Simulation summary

The (101) facet of CaV₂Ga₄ (space group #139) (4.0 Å thick layer) was studied in HISS (remark: doubtful: it includes the strain energy of another functional's geometry), where its E_surf equals 1.5 J m-2.
The (100) facet of Mg₂ScSn₃ (space group #65) (6.7 Å thick layer) was studied in MACE-MPA-0 (machine-learned potential), where its E_surf equals 0.6 J m-2.
Within r²SCAN, the (110) facet of Mg₄La₂NiAu (space group #38) (9.7 Å thick layer) is found to have an E_surf of 1.2 J m-2.
A (110)-oriented slab of BeGeN₂ (thickness: approx. 7 Å, indexing: ordered cell) was studied in HSE06, where its calculated bandgap energy equals 3.1 eV.
Within HSE06, ordered BaAs₂.₅P₀.₅ (space group #8) is found to have a formation enthalpy of -0.7 eV atom⁻¹.
Within r²SCAN, YAgSn2S4 (space group P2/m) is found to have an a-axis length of 6.849 Å, a cell length b of 4.021 Å, a c-axis lattice parameter of 7.111 Å, a crystal density of 5.048 g/cm3, a mean nearest-neighbour (NN) spacing of 2.803 Å and a lattice angle β of the conventional cell of 109.2 °.
The (10-10) surface of NbTi2C3 (space group P-3m1) (5.3 Å film) was studied in rev-vdW-DF2, where its workfunction equals 4.1 eV.
Within r²SCAN, Ti₃TaIn₂ (space group #123) is found to have a formation enthalpy of -0.2 eV atom⁻¹.
Within r²SCAN, the (010) facet of KTlCu₂Cl₄ (space group #23) (14.7 Å thick layer) is found to have an E_surf of 0.2 J m-2.
Pd₂Sn (space group #189) was studied in r2SCAN+SOC, where its density of states within about 0.4 eV of the Fermi energy equals 0.278 states/eV per atom.
Within HSE06, the (100) facet of RhPt₂Cu₈ (space group #12) (12.7 Å thick layer) is found to have a workfunction of 5.0 eV.
Within r2SCAN+rVV10, a Li substitutional on Pb in PbO (lead monoxide) (space group #87) (substituted fraction x = 1/12) is found to have a c-axis lattice parameter of 3.422 Å, a ⟨dNN⟩ (dopant site, 3-fold coordination) of 1.988 Å and an atomic volume change ΔΩ/Ω0 of -6.614 %.
Within r²SCAN, a neutral Si vacancy (9-fold site) in Hf₃Cu₄Si₄ (space group #12) (simulation box of 33 atoms) is found to have an average outward relaxation of the first-neighbor shell around the defect of -0.052 Å and a maximum change in position of a host atom of 0.093 Å.
Within PBEsol, the (100) surface of YCu2Ga2 (space group P4/nmm) (4.0 Å film) is found to have a density of states within about 0.2 eV of the Fermi energy of 0.727 states/eV per atom.
The neutral Al self-interstitial in Ag₃Al₄ (space group #146) (aluminum-rich, 28 atoms/cell) was studied in HSE06 (remark: doubtful: it includes the strain energy of another functional's geometry), where its formation energy E_f equals 2.5 eV.
Within HSE06, a neutral Ge vacancy in Sc3ZnAl3Ge2 (space group P31m) (27-atom cell) is found to have a density of states within about 0.4 eV of the Fermi energy of 0.409 states/eV per atom.
Within r²SCAN, the (112̄0) facet of LaZnAsN (space group #160) (5.9 Å thick layer) is found to have a density of states within about 0.2 eV of the Fermi energy of 0.824 states/eV per atom.
A Co substitutional on Ta in Ta₂Si (ditantalum silicide) (space group #140) (substituted fraction x = 1/16) was studied in PBEsol, where its density of states within about 0.4 eV of the Fermi energy equals 0.606 states/eV per atom.
Within r²SCAN, Sr₃AsBi (space group #59) is found to have a cell volume per atom of 36 Å^3/atom.
A neutral As vacancy (site 3 of 8) in ordered Ga₀.₃₇₅Al₀.₆₂₅As (space group #6) (32-atom supercell, elemental reference states) was studied in PBEsol, where its formation energy E_f equals 3.7 eV.
The (110) facet of Ti₂RuAu (space group #123) (10.7 Å thick layer) was studied in PET-OMat-S (machine-learned potential), where its E_surf equals 1.6 J m-2.
A Ta substitutional on Hf in HfTe₂ (hafnium(IV) telluride) (space group #186) (substituted fraction x = 1/8) was studied in vdW-DF-cx (remark: doubtful), where its density of states within about 0.4 eV of the Fermi energy equals 0.292 states/eV per atom.
Within PBEsol, Ga₂GeTe (space group #122) is found to have a B0 of 52 GPa.
Within HSE06, a neutral O interstitial in ScTiO (space group P4/nmm) (24-atom cell, from the pure elements) (remark: doubtful: it includes the strain energy of another functional's geometry) is found to have a formation energy E_f of -5.7 eV.
Within MACE-MPA-0 (machine-learned potential), a Mo substitutional on Co in C15 TiCo₂ (space group #227) (substituted fraction x = 1/16) is found to have a substitution energy E_sub of 0.9 eV.
Within r2SCAN+SOC, Sn substituting for Se in stannite Cu2CdGeSe4 (space group I-42m) (1 in 16) (remark: doubtful: it includes the strain energy of another functional's geometry) is found to have a substitution energy E_sub of 2.2 eV.
Te substituting for Bi in K2Ca2SbBi (space group P4mm) (1 in 4) was studied in mTASK (remark: doubtful), where its total spin magnetic moment of the cell equals 1 μB.
The (100) surface of LiEuO2 (space group Pnma) (16.9 Å film) was studied in CHGNet 0.3.0 (machine-learned potential), where its E_surf equals 0.9 J m-2.
Within r²SCAN, the (001) surface of Ir2PtGe4 (space group C2/m) (16.9 Å film) is found to have a workfunction of 4.8 eV.
A Ni substitutional on Au in Au₂In (space group #139) (substituted fraction x = 1/18) was studied in r²SCAN, where its density of states within about 0.4 eV of the Fermi energy equals 0.335 states/eV per atom.
Within HSE06, the (100) surface of Sc2Cu2Sn (space group Cmmm) (8.3 Å film) (remark: doubtful) is found to have a density of states within about 0.2 eV of the Fermi energy of 0.696 states/eV per atom.
The (110) surface of Mn3Pt2Ni5 (space group Pmmm) (4.2 Å film) was studied in HSE03 (remark: doubtful: it includes the strain energy of another functional's geometry), where its E_surf equals 1.5 J m-2.